formula & space group & system & method & remark & result \\
\hline
Mo3RuCN & C2 & - & PBEsol+DMFT & - & largest persistent d-electron local moment in the paramagnet 0.126 Bohr magnetons; maximum instantaneous local moment of a d shell 1.752 Bohr magnetons; quasiparticle mass enhancement 1/Z 1.151 \\
CsBi2Br7 & P-1 & neutral Br vacancy (site 4 of 7), 40-atom cell & PBE0-1/3 & doubtful & calculated largest gap near E_F 2.535 eV \\
Cu2BeI4 & I-42m & (101) surface, 21.0 Å slab & DFT-HSE06 & - & surface energy σ 0.07 J m-2 \\
Zn7S4Se3 & R3 & arsenic atom occupying a selenium lattice site, sublattice concentration 1/6 & DFT-r2SCAN & - & a-axis length 10.26 Å; cell length c 9.571 Å; ⟨d⟩ from the doped site to its 4 NNs 2.394 Å; relative change in volume per atom -0.088 % \\